Simulation summary

thermal ALD of Rh on Rh(111) from Rh(MeCp)(chd), then N2H4, doses: 10 Pa for 2 s then 100 Pa for 10 s, with 5 s purges, chd: 1,3-cyclohexadiene by a mean-field microkinetic model on rev-vdW-DF2 (worse than guessing on published processes) (remark: this model missed its lab check; the model has no sink for the precursor's carbon, so any that stays limits growth; no growth of Rh, with solid C favoured; that may be false, as this functional puts deposition too far uphill) => net Rh deposition per ALD cycle at 100 °C 0.00 atoms/nm², net Rh deposition per ALD cycle at 200 °C 0.00 atoms/nm², net Rh deposition per ALD cycle at 300 °C 0.00 atoms/nm²
MnP-type NiSi (111) twin boundary with Si in place of Ni, areal solute density 0.88 atoms/nm² by LAK + Landauer transport (remark: the same calculation in r2SCAN missed its lab check on pure metals' clean boundaries; may not be converged) => solute-induced increase in specific grain boundary resistance -0.060 fΩ m², specific resistance 1.57 fΩ m², mean electron reflection probability 48.8 %, ballistic Landauer conductance per unit area 0.3107 ×10¹⁵ S/m²
amorphous SiO2 surface at a coverage of 4.1 OH per nm², N atom (in C4H12NSi; bonded to 2 C and Si; accepting an H bond from O) of the adsorbed product of the step O-H* + SiH2(NEt2)2 → O-SiH2(NEt2)* + HNEt2, adsorbed at a surface density of 0.69 × 10¹⁴ per cm² by HSE06 ΔSCF on r²SCAN+rVV10 geometries (remark: not checked against measurements; one small patch, and a learned potential made the glass; the surface is metastable, as it has a lower form; the product may have lower forms) => core-level N 1s binding-energy shift (relative to N bonded to 2 C and Si in gaseous SiH2(NEt2)2) 0.86 eV
wurtzite ZnO with Sr on 25% of the cation sites, stress-free, one quasi-random Zn36Sr12O48 cell by LDA (remark: the same calculation in HSE06 missed its lab check) => calculated bandgap energy (counting any defect levels) 1.36 eV
adsorbate-free Cu(111), In atom (in C6H15InN; bonded to 2 C, and to 3 Cu of the surface) of reacted (3-dimethylaminopropyl)dimethylindium (split into C6H15InN (on Cu) and CH3 (on Cu)), adsorbed at a surface density of 1.14 × 10¹⁴ per cm² by RPBE ΔSCF on r²SCAN+rVV10 geometries (remark: its lab check passed, but had no case like this; its calibration, in a metal, may not carry over; other products may be lower) => In 3d5/2 core-level binding energy (CLBE, Fermi-level reference, aligned to one measured peak) 443.71 eV
amorphous mixed oxide of indium, gallium and zinc in the atomic proportions 1:3:6, Zn atom (bonded to 4 O; 3.75 Å from the defect) at interstitial H (charge -1; as a hydroxyl; nearest metals Zn at 2.4 Å, Zn at 2.7 Å, In at 2.7 Å, In at 2.7 Å and In at 2.8 Å) by r2SCAN (remark: not checked against measurements; a learned potential made the glass; metals trap two of the electrons, and in HSE06 such forms are almost never as stable as charge +1; includes a lasting rearrangement of the glass; without the cell's charged background, about 0.2 eV higher per unit of positive charge; with the core hole its sign may differ) => initial-state Zn 1s core-level shift (CLS) from the mean Zn binding energy in the defect-free film -0.30 eV, initial-state Zn 1s core-level binding energy shift relative to the same atom in the defect-free structure 0.01 eV
gaseous AlHI2 by ωB97X-D3(BJ) => electric dipole moment 0.61 D
reduced-density amorphous InGaZnO4 (ρ = 5.24 g cm⁻³), O atom (of a hydroxyl; neighbours Ga at 1.93 Å (which has 4 O), In at 2.36 Å (6 O), Zn at 2.44 Å (5 O); H at 0.967 Å; 0.97 Å from the defect) at interstitial H (charge +1; as a hydroxyl; nearest metals Ga at 2.5 Å, Zn at 2.7 Å, In at 2.9 Å, Ga at 3.0 Å and In at 3.0 Å) by HSE06 on r²SCAN geometries (remark: such values missed their lab check; a learned potential made the glass) => ¹⁷O quadrupolar coupling constant C_Q -6.74 MHz, electric field gradient asymmetry parameter 0.30
a-Ga-Zn-O (Ga:Zn = 1:5) containing an H_i defect by HSE06 (relaxed in HSE06) (remark: a learned potential made the glass; not checked against measurements; the RPA puts such levels lower in energy) => standard deviation σ of the site-resolved (+1/-1) charge-state transition levels (hydride centers only at charge -1) 0.22 eV
intermediate in the aqueous oxidation of the Si-H bond of SiH(SiH3)2-H (a cluster model of silicon) by H2O2 with NH3, 3 further explicit waters, etchant at 1 mol/L, its parts already together, multistep oxidation; at this point: adduct by ωB97M-V/SMD//B3LYP-D4 => Si-H Wiberg bond order (bond to the leaving group) 0.91, intrinsic atomic orbital (IAO) charge on the Si center 0.37 e, IAO partial charge of the leaving hydrogen atom -0.16 e, bond order (Wiberg) of the new Si–O linkage 0.30
monoclinic gallium sesquioxide, O–O defect pair (O_{i}–O_{i}), charge +2, at a 3-fold site of O, C1 symmetry, local vibrational mode: the highest of 2, shared by the defect's O and O by r2SCAN (remark: its lab check passed, but had no case like this) => harmonic wavenumber 987 cm^-1, harmonic frequency with ¹⁸O replacing ¹⁶O at both O sites of the defect 949 cm^-1
adsorbate-free α-Al2O3(0001), ordered monolayer of the thiol C6H6S (R-SH → RS* + H*, R = phenyl, H* on a surface anion), 2.56 molecules/nm², 1 per cell by rev-vdW-DF2 (remark: not checked against measurements) => per-molecule reaction energy ΔEr (from the uncoated surface and gaseous reactant, ΔEr < 0 favorable) -2.19 eV, ΔE_rxn per unit area (vs uncoated surface + gas, negative if exothermic) -5.6 eV/nm²
gas-phase reaction AlH2(Me-amd) → AlH2(CH3) + CH3NCNCH3, Me-amd: N,N'-dimethylacetamidinate by ωB97M(2)//PBE0-D3(BJ) (remark: not checked against measurements) => ΔH_rxn at 298 K 271.5 kJ/mol
C2H6 adsorbed on the Co/Si termination of CoSi(100) by rev-vdW-DF2 (remark: this method missed its lab check on binding energies) => adsorption Gibbs free energy ΔG_ads(T, p) at T = 200 °C and p = 10 Pa, harmonic approximation 0.65 eV, adsorption Gibbs free energy ΔG_ads(T, p) at T = 300 °C and p = 10 Pa, harmonic approximation 0.86 eV, adsorption Gibbs free energy ΔG_ads(T, p) at T = 400 °C and p = 10 Pa, harmonic approximation 1.06 eV
amorphous In-Zn oxide (In:Zn = 1:1), Zn atom (bonded to 4 O; 3.67 Å from the defect) at an O vacancy (charge +2; the missing O was bonded to 4 In; nearest metals In at 2.3 Å, In at 2.3 Å, In at 2.3 Å, In at 2.5 Å and In at 3.3 Å) by HSE06 on r²SCAN geometries (remark: such values missed their lab check; a learned potential made the glass; the structure isn't a minimum in HSE06; includes a lasting rearrangement of the glass; the sign means little, as η is near 1) => zinc-67 quadrupolar coupling C_Q 12.4 MHz
4H-carborundum (space group P63mc), B–O defect pair (B_{Si}–O_{C}), 4H polytype, charge 0, spin 1/2, on the hexagonal site of C and the quasi-cubic site of Si, about Cs symmetry, nucleus: O with 3 Si at 1.83 to 1.85 Å, part of the defect, 2.79 Å from the atom with the most spin by HSE06 => PAW-sphere p spin population of the atom 0.004 electrons
chlorinated m-HfO2(-111) with 9.2 Cl/nm², reaction Hf* + 4 Cl* + PEt3(g) → Hf vacancy + HfCl4(PEt3)(g) at a top Hf atom (originally bonded to 4 O and 3 Cl), 1.31 nm² slab cell by HSE06-D3(BJ)//r²SCAN+rVV10 (remark: not checked against measurements; includes the strain of a crowded layer; may include a rearrangement of the surface) => overall energy of reaction per atom etched 0.68 eV
cubic diamond (carbon), substitutional S impurity, zero net charge by HSE06 (remark: from a small supercell, whose images affect the defect strongly) => sulfur–carbon distance for the 3 closest carbon neighbors 1.67 Å, interatomic distance r(S–C) to the 4th closest C atom 1.93 Å
gold (space group Fm-3m), substitutional Ar impurity by LAK + defect scattering theory => residual resistivity per atomic percent in the dilute limit 4.67 μΩ cm per at.%
amorphous phase of Si2N2O, reaction Si-O + H2O → Si-OH + H-O of one molecule with one Si-O bond, for one reaction site picked to give a low-energy product, where O joining 2 Si at 89° is displaced from Si bonded to 2 O and 2 N, breaking a 1.67 Å bond by PBE0-D3(BJ) on r²SCAN+rVV10 geometries (remark: barely checked against measurements; a learned potential made the glass; probably about 0.2 eV too low, to judge by coupled cluster on molecules; the highest of 2 saddles) => transition state energy ETS (referenced to the free gas and pristine glass) 1.36 eV, E_act with respect to the molecule's most favorable state next to the bond 1.32 eV
trigonal yttrium oxide fluoride, interstitial Zn by r²SCAN with HSE06 band edges (remark: a lower state may be missing; the host's gap may be too narrow) => (2+/0) transition level above the valence band 4.51 eV, (2+/0) transition level below the conduction band 2.13 eV
dissociation of TeOBr⁻ into TeBr⁻ and O in the gas phase by ωB97M-V//ωB97X-D3(BJ) (remark: not checked against measurements; a ground state's spin is unsure) => D(0 K) 3.35 eV
amorphous Ni50Ta50 with one added Cu atom, relaxation started from the biggest holes in the network, averaged over sites by PBEsol on r²SCAN geometries (remark: the same calculation in r2SCAN missed its lab check; a learned potential made the glass; other atoms move most in some hops; single hops understate the barrier to diffusion) => migration barrier of the lowest-energy single hop, relative to its starting site 1.58 eV
silicon (100) surface in the 2×1 reconstruction with one hydrogen atom at each end of every dimer, etch step (*Si)2(*SiH)SiF + HF(g) → (*Si)2SiF2 + *SiH2 (HF breaking the Si-Si dimer bond; doped with As; As in place of a subsurface Si, two bonds from the site), A_cell = 1.18 nm² by RPBE//r²SCAN+rVV10 (remark: not checked against measurements; a state is metallic, and so sensitive to the k-mesh) => adsorption energy ΔE_ads of the unreacted species (more negative = more strongly bound) -0.07 eV
gaseous Rh(PMe3), name: (trimethylphosphine)rhodium by B2GP-PLYP-D3(BJ)//ωB97X-D3(BJ) (remark: not checked against measurements) => vertical ionisation energy (VIE) 6.45 eV, adiabatic ionization energy 6.28 eV
gaseous LuCl, name: lutetium monochloride by r²SCAN-D4//ωB97X-D3(BJ) (remark: not checked against measurements) => vertical ionisation energy (VIE) 6.89 eV, adiabatic ionization energy 6.81 eV
NiAl (space group Pm-3m), P migration by the interstitial mechanism, under 1 bar of P2, as if the solution stayed dilute and no compound formed by RPBE + harmonic transition-state theory on rescaled r²SCAN geometries and vibrations (remark: not checked against measurements) => log10 P (permeability in atoms/m/s, T = 100 °C) -26.6, log10 P (permeability in atoms/m/s, T = 400 °C) -6.8, log10 P (permeability in atoms/m/s, T = 800 °C) 2.3
amorphous Si3N4 with 4.3×10¹⁴ cm⁻² NH2 and 4.3×10¹⁴ cm⁻² NH, reaction AcOH → OAc* + H* (by O-H scission, opening one of the surface's Si-N bonds; AcOH = acetic acid), in-plane cell area 1.16 nm² by r²SCAN+rVV10 (remark: its edge-sharing tetrahedra may be unusually reactive; one patch of a glass that a learned potential made; the slab has a lower form) => H–N bond length of the newly formed bond in the product 1.01 Å, O–Si bond length of the newly formed bond in the product 1.72 Å
system of two uncharged Te atoms in free space, collision treated classically, repulsive wall only, lowest state found, as a function of relative translational energy by scalar-relativistic LDA (remark: not checked against measurements) => elastic momentum-transfer cross section Qm at 100 eV 5.86 Å², elastic momentum-transfer cross section Qm at 300 eV 3.76 Å², elastic momentum-transfer cross section Qm at 1000 eV 2.13 Å², elastic momentum-transfer cross section Qm at 3000 eV 1.13 Å²
gas-phase reaction Al(OH) → Al + OH by a collision-limit estimate on r²SCAN-D4//PBE0-D3(BJ) (remark: not checked against measurements) => common logarithm of an upper bound on the high-pressure-limit rate constant in s⁻¹ at 200 °C -42.7, common logarithm of an upper bound on the high-pressure-limit rate constant in s⁻¹ at 300 °C -32.5, common logarithm of an upper bound on the high-pressure-limit rate constant in s⁻¹ at 400 °C -25.2
Y3Rh2Si3 (space group Cmcm), relaxed using the r2SCAN functional, a the shortest axis and c the longest by r2SCAN => ρλ along the a axis at constant λ 19.4 ×10⁻¹⁶ Ω m², ρ₀λ product along b (constant mean free path approximation) 33.3 ×10⁻¹⁶ Ω m², (ρ₀λ)_c, constant mean free path 38.1 ×10⁻¹⁶ Ω m², ρ0λ from the directionally averaged conductivity in the constant-mean-free-path approximation 27.8 ×10⁻¹⁶ Ω m²
wurtzite polymorph of AlN, (0001) film, equibiaxial in-plane strain +1%, uniformly polarized single domain by PBEsol (remark: not checked against measurements) => piezoelectric stress coefficient e33 1.78 C/m2, piezoelectric stress coefficient e31 -0.59 C/m2, piezoelectric stress coefficient e15 -0.28 C/m2, clamped-film piezoelectric coefficient e31,f -1.17 C/m2